First-principles data

When a lone Ag ad-atom on Pt(100) is calculated with transition-state theory on RPBE with r²SCAN+rVV10's prefactor (remark: the same calculation in r2SCAN+rVV10 missed its lab check on barriers), the hopping rate per path in the easiest direction at 25 °C is 200000 s⁻¹, the hopping rate per path in the easiest direction at 100 °C is 5.4e+06 s⁻¹, the hopping rate per path in the easiest direction at 250 °C is 2.3e+08 s⁻¹ and the hopping rate per path in the easiest direction at 400 °C is 1.8e+09 s⁻¹.
We ran transition-state theory on RPBE with PBEsol's prefactor on a lone F ad-atom on Hf(0001) (remark: the same calculation in r2SCAN+rVV10 missed its lab check on barriers; the program warned about an electronic state; the slab's magnetism may be an artefact) and found that its hopping rate per path in the easiest direction at 25 °C is 6e+06 s⁻¹, its hopping rate per path in the easiest direction at 100 °C is 9.1e+07 s⁻¹, its hopping rate per path in the easiest direction at 250 °C is 2.1e+09 s⁻¹ and its hopping rate per path in the easiest direction at 400 °C is 1.2e+10 s⁻¹.
We ran transition-state theory on r²SCAN+rVV10 on a lone Zn ad-atom directly on InP(110), with no layer in between (remark: this method missed its lab check on barriers; the adatom is metastable, as it's lower once it enters or rearranges the surface) and found that its hopping rate per path in the easiest direction at 25 °C is 4400 s⁻¹, its hopping rate per path in the easiest direction at 100 °C is 260000 s⁻¹, its hopping rate per path in the easiest direction at 250 °C is 2.8e+07 s⁻¹ and its hopping rate per path in the easiest direction at 400 °C is 3.7e+08 s⁻¹.
We ran transition-state theory on PBEsol with r²SCAN+rVV10's prefactor on a lone V ad-atom on Au(100) (remark: the same calculation in r2SCAN+rVV10 missed its lab check on barriers) and found that its hopping rate per path in the easiest direction at 25 °C is 3.1e-05 s⁻¹, its hopping rate per path in the easiest direction at 100 °C is 0.091 s⁻¹, its hopping rate per path in the easiest direction at 250 °C is 810 s⁻¹ and its hopping rate per path in the easiest direction at 400 °C is 130000 s⁻¹.
When a lone C ad-atom on Ir(110) is calculated with transition-state theory on RPBE with PBEsol's prefactor (remark: the same calculation in r2SCAN+rVV10 missed its lab check on barriers), the hopping rate per path in the easiest direction at 25 °C is 0.013 s⁻¹, the hopping rate per path in the easiest direction at 100 °C is 13 s⁻¹, the hopping rate per path in the easiest direction at 250 °C is 36000 s⁻¹ and the hopping rate per path in the easiest direction at 400 °C is 2.9e+06 s⁻¹.
We ran transition-state theory on HSE06//r²SCAN+rVV10 with r²SCAN+rVV10's prefactor on one Zn adatom on the clean monoclinic HfO₂(1̄11) surface (remark: the same calculation in r2SCAN+rVV10 missed its lab check on barriers; only a scale, as the barrier is under 3 kT) and found that its hopping rate per path in the easiest direction at 250 °C is 3.2e+12 s⁻¹ and its hopping rate per path in the easiest direction at 400 °C is 5.2e+12 s⁻¹.
We ran transition-state theory on r²SCAN+rVV10 on a single Mg adatom on W(110) (remark: this method missed its lab check on barriers) and found that its hopping rate per path in the easiest direction at 25 °C is 2e+08 s⁻¹, its hopping rate per path in the easiest direction at 100 °C is 1.4e+09 s⁻¹, its hopping rate per path in the easiest direction at 250 °C is 1.3e+10 s⁻¹ and its hopping rate per path in the easiest direction at 400 °C is 4.4e+10 s⁻¹.
When a lone Zn ad-atom on Rh(111) is calculated with transition-state theory on RPBE with PBEsol's prefactor (remark: the same calculation in r2SCAN+rVV10 missed its lab check on barriers; only a scale, as the barrier is under 3 kT), the hopping rate per path in the easiest direction at 100 °C is 1.4e+11 s⁻¹, the hopping rate per path in the easiest direction at 250 °C is 3e+11 s⁻¹ and the hopping rate per path in the easiest direction at 400 °C is 4.5e+11 s⁻¹.
We ran transition-state theory on r²SCAN+rVV10 on Ag/Mo(110) (single adatom, 1.5% biaxial tensile strain) (remark: not checked against measurements) and found that its hopping rate per path in the easiest direction at 25 °C is 3.9e+08 s⁻¹, its hopping rate per path in the easiest direction at 100 °C is 1.7e+09 s⁻¹, its hopping rate per path in the easiest direction at 250 °C is 9.3e+09 s⁻¹ and its hopping rate per path in the easiest direction at 400 °C is 2.4e+10 s⁻¹.
We ran transition-state theory on RPBE with PBEsol's prefactor on a lone Zr ad-atom on Pd(100) (remark: the same calculation in r2SCAN+rVV10 missed its lab check on barriers; the program warned about an electronic state; the slab's magnetism may be an artefact) and found that its hopping rate per path in the easiest direction at 25 °C is 2.1e-08 s⁻¹, its hopping rate per path in the easiest direction at 100 °C is 0.00023 s⁻¹, its hopping rate per path in the easiest direction at 250 °C is 9.7 s⁻¹ and its hopping rate per path in the easiest direction at 400 °C is 3500 s⁻¹.
We ran transition-state theory on RPBE with r²SCAN+rVV10's prefactor on a lone Bi ad-atom on Ta(110) (remark: the same calculation in r2SCAN+rVV10 missed its lab check on barriers) and found that its hopping rate per path in the easiest direction at 25 °C is 2.1e+06 s⁻¹, its hopping rate per path in the easiest direction at 100 °C is 3e+07 s⁻¹, its hopping rate per path in the easiest direction at 250 °C is 6.3e+08 s⁻¹ and its hopping rate per path in the easiest direction at 400 °C is 3.4e+09 s⁻¹.
When a single Ti adatom on monolayer WSe2 under 1.5% of biaxial tension is calculated with transition-state theory on rev-vdW-DF2 with r²SCAN+rVV10's prefactor (remark: the same calculation in r2SCAN+rVV10 missed its lab check on barriers; a closer site of lower spin may have been missed), the hopping rate per path in the easiest direction at 25 °C is 340000 s⁻¹, the hopping rate per path in the easiest direction at 100 °C is 1.2e+07 s⁻¹, the hopping rate per path in the easiest direction at 250 °C is 7e+08 s⁻¹ and the hopping rate per path in the easiest direction at 400 °C is 6.7e+09 s⁻¹.
When a lone Mn ad-atom on Cu(110) is calculated with transition-state theory on RPBE with r²SCAN+rVV10's prefactor (remark: the same calculation in r2SCAN+rVV10 missed its lab check on barriers), the hopping rate per path in the easiest direction at 25 °C is 8e+09 s⁻¹, the hopping rate per path in the easiest direction at 100 °C is 2.4e+10 s⁻¹ and the hopping rate per path in the easiest direction at 250 °C is 8.5e+10 s⁻¹.
When a single Na adatom on 4H-SiC(0001), with one H on each top Si atom is calculated with transition-state theory on r²SCAN+rVV10 (remark: this method missed its lab check on barriers; may depend on the cell and k-mesh; only a scale, as the barrier is under 3 kT), the hopping rate per path in the easiest direction at 25 °C is 5.3e+11 s⁻¹, the hopping rate per path in the easiest direction at 100 °C is 7.1e+11 s⁻¹, the hopping rate per path in the easiest direction at 250 °C is 1e+12 s⁻¹ and the hopping rate per path in the easiest direction at 400 °C is 1.2e+12 s⁻¹.
We ran transition-state theory on PBEsol on a lone W ad-atom on Ti(0001) (remark: the same calculation in r2SCAN+rVV10 missed its lab check on barriers; the program warned about an electronic state; functionals disagree on its spin) and found that its hopping rate per path in the easiest direction at 25 °C is 1.4e+09 s⁻¹, its hopping rate per path in the easiest direction at 100 °C is 5.6e+09 s⁻¹, its hopping rate per path in the easiest direction at 250 °C is 2.8e+10 s⁻¹ and its hopping rate per path in the easiest direction at 400 °C is 6.8e+10 s⁻¹.
When a lone indium adatom on monolayer MoTe₂ is calculated with transition-state theory on rev-vdW-DF2 with r²SCAN+rVV10's prefactor (remark: the same calculation in r2SCAN+rVV10 missed its lab check on barriers; the program warned about an electronic state; only a scale, as the barrier is under 3 kT), the hopping rate per path in the easiest direction at 100 °C is 1.1e+11 s⁻¹, the hopping rate per path in the easiest direction at 250 °C is 2.4e+11 s⁻¹ and the hopping rate per path in the easiest direction at 400 °C is 3.6e+11 s⁻¹.
We ran transition-state theory on r²SCAN+rVV10 on the Pd adatom on single-layer 1T-SnS₂ (remark: this method missed its lab check on barriers) and found that its hopping rate per path in the easiest direction at 25 °C is 0.00092 s⁻¹, its hopping rate per path in the easiest direction at 100 °C is 1.5 s⁻¹, its hopping rate per path in the easiest direction at 250 °C is 6700 s⁻¹ and its hopping rate per path in the easiest direction at 400 °C is 720000 s⁻¹.
When a single H adatom on Mg(0001) is calculated with transition-state theory on PBEsol with r²SCAN+rVV10's prefactor (remark: the same calculation in r2SCAN+rVV10 missed its lab check on barriers), the hopping rate per path in the easiest direction at 25 °C is 1.2e+10 s⁻¹, the hopping rate per path in the easiest direction at 100 °C is 5e+10 s⁻¹, the hopping rate per path in the easiest direction at 250 °C is 2.5e+11 s⁻¹ and the hopping rate per path in the easiest direction at 400 °C is 6.3e+11 s⁻¹.
We ran transition-state theory on r²SCAN+rVV10 on a lone Hf ad-atom on Al(111) (remark: this method missed its lab check on barriers) and found that its hopping rate per path in the easiest direction at 25 °C is 1.6e+10 s⁻¹ and its hopping rate per path in the easiest direction at 100 °C is 3.7e+10 s⁻¹.
We ran transition-state theory on PBEsol on a lone Pt ad-atom on V(110) (remark: the same calculation in r2SCAN+rVV10 missed its lab check on barriers) and found that its hopping rate per path in the easiest direction at 25 °C is 26000 s⁻¹, its hopping rate per path in the easiest direction at 100 °C is 920000 s⁻¹, its hopping rate per path in the easiest direction at 250 °C is 5.4e+07 s⁻¹ and its hopping rate per path in the easiest direction at 400 °C is 5.1e+08 s⁻¹.
We ran transition-state theory on PBEsol with r²SCAN+rVV10's prefactor on one Na adatom on Si(111):F (one F on each surface Si) (remark: the same calculation in r2SCAN+rVV10 missed its lab check on barriers; an idealized termination) and found that its hopping rate per path in the easiest direction at 25 °C is 2.7e+09 s⁻¹, its hopping rate per path in the easiest direction at 100 °C is 1.1e+10 s⁻¹, its hopping rate per path in the easiest direction at 250 °C is 5.9e+10 s⁻¹ and its hopping rate per path in the easiest direction at 400 °C is 1.5e+11 s⁻¹.
We ran transition-state theory on r²SCAN+rVV10 with RPBE's prefactor on Cu/Ni(111) (single adatom, 1.5% biaxial tensile strain) (remark: not checked against measurements; only a scale, as the barrier is under 3 kT) and found that its hopping rate per path in the easiest direction at 100 °C is 9.8e+10 s⁻¹, its hopping rate per path in the easiest direction at 250 °C is 2.2e+11 s⁻¹ and its hopping rate per path in the easiest direction at 400 °C is 3.5e+11 s⁻¹.
When a single Pt adatom on monolayer h-BN under 3% of biaxial tension is calculated with transition-state theory on r²SCAN+rVV10 (remark: this method missed its lab check on barriers), the hopping rate per path in the easiest direction at 25 °C is 1.4 s⁻¹, the hopping rate per path in the easiest direction at 100 °C is 370 s⁻¹, the hopping rate per path in the easiest direction at 250 °C is 220000 s⁻¹ and the hopping rate per path in the easiest direction at 400 °C is 7.4e+06 s⁻¹.
We ran transition-state theory on PBEsol on a lone Rh ad-atom on Zn(0001) (remark: the same calculation in r2SCAN+rVV10 missed its lab check on barriers; the adatom is partly embedded, or the surface buckles under it; the prefactor is assumed, and may be tenfold off) and found that its hopping rate per path in the easiest direction at 25 °C is 2.6e+06 s⁻¹, its hopping rate per path in the easiest direction at 100 °C is 6.3e+07 s⁻¹, its hopping rate per path in the easiest direction at 250 °C is 2.5e+09 s⁻¹ and its hopping rate per path in the easiest direction at 400 °C is 2.1e+10 s⁻¹.